Calculated properties

With PW91, we obtain for alpha-lithium aluminate [R-3m] a hole effective mass m_h* harmonically averaged over directions of 1.658 m_e. With optB88-vdW, we obtain for tetragonal ordered Ba0.5Sr0.5ZrO3 [P4/mmm] (remark: doubtful) a hole effective mass m_h* harmonically averaged over directions of 1.219 m_e.